Compound; Space group; Functional; Mean Ir-site bond distance (CN = 2) [Å]
Ir2O2BrCl3; C2; r2SCAN+rVV10; 1.892